r²SCAN+rVV10 run on SrHgSn (F-43m) finished: net magnetization = 0.00 μB/atom